Simulation summary

trigonal BaSbBiO6 in P312 was studied in HSE06, where its bulk modulus B equals 87 GPa.
Within PBEsol, GaP in P-6m2 is found to have a bulk modulus B of 85 GPa. In experiments on GaP (F-43m), the bulk modulus is 88 GPa (293 K).
triclinic SiGe3S4Se4 in P1 was studied in rVV10, where its bulk modulus B equals 18 GPa.
Within PBEsol, ZrRuNiGa in F-43m is found to have a bulk modulus B of 188 GPa.